Simulation summary

Calculations on Hf4CdAlC2 (P-6m2) with MACE-MPA-0 (machine-learned potential) yield a compression modulus of 125 GPa.
When HgO (Pnma) is measured, the bulk modulus is 44 GPa. Calculations on hexagonal HgO (P63mc) with MACE-MPA-0 (machine-learned potential) yield a compression modulus of 82 GPa.